First-principles data

Ti4WCo (space group Cmmm, #65) by PBEsol => θD from elastic constants 344.4 K
V2Se3 (space group C2/m, #12), uniaxial [010] strain of -1.6% by rVV10 (remark: doubtful: the average over energy may be far from the value at the Fermi level itself, and can even change the other way) => near-Fermi-level density of states (DOS, window half-width ≈ 0.2 eV) 0.472 states/eV per atom
Fe2Mn (space group P-3m1, #164) by LDA => near-Fermi-level density of states (DOS, window half-width ≈ 0.2 eV) 1.435 states/eV per atom, average electron speed at the Fermi level 2.612 10⁵ m/s, spin polarization around the Fermi energy 18.42 %, Voigt–Reuss–Hill shear modulus 100.3 GPa, polycrystalline Young's modulus (Hill) 266.0 GPa, c11 442.4 GPa
LaAu5 (space group F-43m) by r²SCAN+SOC => volume 20 Å³/atom
Fe4Pt6CoNi (space group P4/mmm), at 8 GPa by PBEsol => magnetic moment 1.3 μ_B/atom
Fe2PtAlC (space group P4/mmm) by PBEsol+DMFT => calculated E_gap 0.0 eV
HfAl3C2N2 (space group C2/m, #12) by PET-OMat-S (machine-learned potential) => volume 10 Å³/atom
CoAg3 (space group Pm-3m, #221) by EAM (force field) (remark: without LO-TO splitting) => highest optical phonon frequency at Γ 200 cm^-1
WMo3 (space group P2/m), +0.75% uniaxial strain along [001] by PBEsol => calculated E_gap 0.0 eV
Cd4SnSe5 (space group R-3m, #166), at the lattice parameters of Cd4SnS5 by PBEsol => calculated E_gap 0.0 eV
Al3Ga5C6 (space group Pm, #6) by r2SCAN => unit-cell parameter a 5.829 Å, unit-cell edge length b 3.365 Å, lattice parameter c 8.762 Å, ρ 4.971 g/cm3, average nearest-neighbour interatomic distance 1.987 Å, angle between the a and c axes of the conventional cell 102.8 °
CsInMo2O8 (space group P-3m1), +1.2% uniaxial strain along [11-20] by HSE06 => unit-cell parameter a 5.874 Å, lattice parameter c 8.270 Å, ρ 3.783 g/cm3, average nearest-neighbour interatomic distance 1.909 Å, shortest Cs–neighbor distance in the first coordination shell 3.323 Å, first-shell Cs bond distance (max.) 3.481 Å
C6H16Al2Cl4N2 (space group P-1, #2), ε = +1% along [010], all other strain components zero by rVV10 => strain energy 0.114 meV per atom, uniaxial stress (+ tensile, − compressive) 0.280 GPa
C6H4Br2S (space group P21/c, #14), pressure: 1 GPa by LDA (remark: doubtful) => effective mass of electrons 5.23 m_e
Hg2Zn3S5 (space group R3m, #160) by HSE06 => volume 22 Å³/atom
NiMoO3 (space group R-3, #148) by GAM => magnetic moment 0.2 μ_B/atom
OF2 (space group Fm-3m, #225) by r²SCAN+D3(BJ) (remark: doubtful) => ρ 3.105 g/cm3
LuTi3C3 (space group Cc, #9) by SevenNet-l3i5 (machine-learned potential) => formation enthalpy -0.6 eV atom⁻¹
GaP (space group Pa-3, #205) by HSE06 => calculated Eg (direct) 0.904 eV; vs experiment: GaP (F-43m): smallest direct gap 2.74 eV
In3AlN2As2 (space group Pmm2, #25), at the lattice parameters of In3AlN2P2 by r2SCAN => average nearest-neighbour interatomic distance 2.180 Å, As-site bond length averaged over the 4 nearest neighbours 2.481 Å
C6I2N4Se2 (space group P21/c, #14), pressure: 6 GPa by r²SCAN+D3(BJ) => unit-cell parameter a 3.507 Å, unit-cell edge length b 7.264 Å, lattice parameter c 16.17 Å, ρ 4.505 g/cm3, average nearest-neighbour interatomic distance 1.504 Å, Se-site bond length averaged over the 2 nearest neighbours 1.782 Å
Zr6RuGa2 (space group P-62m, #189) by HSEsol => near-Fermi-level density of states (DOS, window half-width ≈ 0.2 eV) 0.762 states/eV per atom, Voigt–Reuss–Hill shear modulus 58.96 GPa, polycrystalline Young's modulus (Hill) 152.5 GPa, c11 202.5 GPa, c12 93.73 GPa, c13 80.33 GPa
Tl2HgSnS4 (space group C2) by LDA => hole effective mass (harmonic mean over directions) 0.577 m_e
U3Si (space group Pm-3m, #221) by r2SCAN => formation enthalpy -0.2 eV atom⁻¹; vs experiment: U3Si (I4/mcm): formation enthalpy -22 kcal/mol, or -0.239 eV/atom (298 K)
FeZn2 (space group I4/mmm), spins parallel by r2SCAN => magnetic moment 0.9 μ_B/atom
La5YSb6 (space group C2/m) by PBEsol => formation enthalpy -1.2 eV atom⁻¹
CaMgMo2N6 (space group P1, #1), under biaxial strain of -1% in the (010) plane by r2SCAN => hole effective mass (harmonic mean over directions) 1.219 m_e, strain energy 1.599 meV per atom, average in-plane normal stress (+ tensile, − compressive) -1.639 GPa
MgHg2STe2 (space group Cm, #8), pressure: 1.5 GPa by PET-OMAD-S (machine-learned potential) => volume 30 Å³/atom
Lu4CuIn3 (space group P4/mmm) by r2SCAN => ρ 9.857 g/cm3, average nearest-neighbour interatomic distance 3.097 Å, unit-cell parameter a 3.417 Å, lattice parameter c 15.98 Å, avg. 1NN shell distance (Lu site) 3.233 Å
Hf5Ge3 (space group P63/mcm), -1% biaxial strain in the (0001) plane by r2SCAN => εzz (z normal to the (0001) plane) 0.444 %
Al3SbO7 (space group R3m), on the lattice of Al3PO7 by LDA => effective mass of electrons 0.51 m_e
CaSc2O4 (space group Pnma, #62) by TASK => calculated Eg (direct) 4.803 eV